Heusler TiRu2Al in Fm-3m by MS2 → cell volume per atom 13.8 Å³ per atom
In3Lu3S4Se2 in P1, #1 by PET-OMAD-S (machine-learned potential) → bulk modulus B 36 GPa